| formula | symmetry | theory | remark | ΔEf [eV/atom] |
|---|---|---|---|---|
| HfTa3Si2C6 | P3m1 | BLYP | doubtful: it includes the strain energy of another functional's geometry | -0.18 |
| Fe2 Pt1 Rh5 | I4/mmm | DFT-PBEsol | - | -0.06 |